We ran r2SCAN+D3(BJ) on Zr3Mg [I4/mmm, tetragonal] (ε_biax = +1.5% in the (001) plane, all other strains zero) (remark: doubtful: the average over energy may be far from the value at the Fermi level itself, and can even change the other way) and found that its mean density of states in a window of roughly ±0.2 eV centred on EF is 0.785 states/eV per atom.

We ran HSE06 on VP4 [C2/c, monoclinic] (-0.8% biaxial strain parallel to (100)) and found that its mean density of states in a window of roughly ±0.2 eV centred on EF is 0.298 states/eV per atom, its strain energy is 1.535 meV/atom and its average of the two in-plane principal stresses (tension taken as positive) is -2.093 GPa.

We ran LDA on Ta3TiN4 [P-6m2, hexagonal] and found that its mean density of states in a window of roughly ±0.2 eV centred on EF is 0.457 states/eV per atom.

We ran PBEsol on Cu3Rh2Mo3 [Amm2, orthorhombic] and found that its mean density of states in a window of roughly ±0.2 eV centred on EF is 1.078 states/eV per atom, its Hill-averaged shear modulus GH is 48.35 GPa, its Hill Young's modulus EH is 135.6 GPa, its Poisson's ratio νH in the Hill approximation is 0.402, its longitudinal wave velocity of the polycrystalline aggregate is 5.314 km/s and its polycrystalline shear wave velocity is 2.150 km/s.